Simulation summary

| Formula | Symmetry | System | Method | Remark | Result |
|---|---|---|---|---|---|
| tetragonal ordered Ba0.5Sr0.5Zn | P4/mmm, tetragonal | neutral oxygen in an interstitial position, 32-atom host supercell, chemical potentials taken from the elemental phases | DFT (PBEsol) | - | formation energy -3.99 eV |
| rhombohedral Cd6S4SeTe | R3, rhombohedral | substitutional indium impurity at the cadmium site (next to 3 S and 1 Se), on 1 of 12 sublattice sites | HSE06 hybrid DFT | doubtful: it includes the strain energy of another functional's geometry | substitution energy 1.09 eV |
| tetragonal hafnium germanide (Hf2Ge) | I4/mcm, tetragonal | substitutional manganese impurity at the germanium site, on 1 of 8 sublattice sites | DFT (PBEsol) | - | lattice constant a 6.502 Å; lattice constant c 5.304 Å; mean distance from the doped site to its 10 nearest neighbours 2.713 Å; change in volume per atom -0.471 % |
| Ag2Cu7 | I4/mmm | (101) surface, 10.9 Å film | MEAM (force field) | - | surface energy 1.19 J/m2 |
| rhombohedral intermetallic Nb3W3PtAl | R3, rhombohedral | - | N12-SX | - | density of states within about 0.4 eV of the Fermi level 0.772 states/eV per atom |
| V6CrOs3Ru2 | Immm | - | DFT (PBEsol) | - | formation energy -0.27 eV/atom |
| monoclinic ordered RbLiZnTe1.5S0.5 | C2, monoclinic | - | r2SCAN meta-GGA | - | formation energy -1.09 eV/atom |
| monoclinic ordered YSc1.5In0.5N3 | Pm, monoclinic | neutral scandium vacancy defect (site 1 of 3), 24-atom host supercell, chemical potentials taken from the elemental phases | PET-OMat-S (machine-learned potential) | - | formation energy 8.38 eV |
| CaSn4O9 | C2 | - | MACE-MPA-0 (machine-learned potential) | - | formation energy -1.89 eV/atom |
| tetragonal intermetallic Rh8Ni | I4/mmm, tetragonal | (001) face, 5.6 Å thick film | HSE06 hybrid DFT | - | work function 4.97 eV |
| monoclinic Ag2GeTe3 | Cc, monoclinic | - | r2SCAN meta-GGA | - | shortest distance between two atoms 2.578 Å |
| ThNI | - | substitutional bromine impurity at the iodine site in a sheet, 25% Br doping | HISS+SOC | - | ionization energy 6.77 eV |
| intermetallic ScZrZn2 | - | (010)-cut slab, approximately 14 Å thick, {110} in cubic notation, with yttrium replacing the outermost scandium | r2SCAN meta-GGA | - | work function 3.53 eV |
| trigonal ordered Cd0.5Zn0.5S0.5Se0.5 | P3m1, trigonal | neutral zinc antisite on the cadmium site (next to 4 Se), 48-atom host supercell, chemical potentials taken from the elemental phases | DFT (PBEsol) | - | formation energy -0.36 eV |
| cubic intermetallic HfFe4Al | F-43m, cubic | substitutional tungsten impurity at the hafnium site, on 1 of 4 sublattice sites | HISS | - | density of states within about 0.4 eV of the Fermi level 0.463 states/eV per atom; spin polarisation near the Fermi level -30.03 %; net spin moment of the cell 38.82 μB; largest spin moment on one atom 2.951 μB |
| cubic vanadium rhodium silicide (V6RhSi) | Pm-3, cubic | substitutional tin impurity at the silicon site, on 1 of 4 sublattice sites | SevenNet-0 (machine-learned potential) | - | substitution energy 1.27 eV |
| trigonal manganese chromium oxide (MnCr2O8) | P-3, trigonal | - | r²SCAN+rVV10 | - | lattice constant a 4.978 Å; lattice constant c 6.589 Å; density 3.369 g/cm³; mean distance to the nearest neighbour 1.650 Å; mean spacing of the layers 6.589 Å |
| rhombohedral intermetallic MgLaPdAg | R3m, rhombohedral | (11-20) face, 9.3 Å thick film | HSE06 hybrid DFT | doubtful: it includes the strain energy of another functional's geometry | surface energy 0.92 J/m2 |
| orthorhombic ordered W0.1875Mo0.8125 | Amm2, orthorhombic | - | DFT (PBEsol) | - | density of states within about 0.4 eV of the Fermi level 0.647 states/eV per atom |
| triclinic CuWO4 | P-1 | Ta substituting for W, 1 in 4 | HSE06 hybrid DFT | not the ground state | calculated gap between filled and empty levels 1.282 eV; net spin moment of the cell 3 μB; largest spin moment on one atom 0.780 μB |
| orthorhombic beryllium zinc sulfide (BeZnS2) | Pmn2_1, orthorhombic | (010) face, 7.2 Å thick film | DFT-LDA | - | ionization energy 6.30 eV |
| MnCu2In | Fm-3m | (110) surface, 8.6 Å film | AM05 | - | net magnetic moment 0.96 μB/atom |
| hexagonal zirconium silicide (Zr5Si4) | P6_3/mcm, hexagonal | - | HSE06 hybrid DFT | - | density of states within about 0.4 eV of the Fermi level 0.383 states/eV per atom |
| tetragonal yttrium platinum arsenide (YPt3As) | I4mm, tetragonal | - | optB88-vdW | - | density of states within about 0.4 eV of the Fermi level 0.436 states/eV per atom |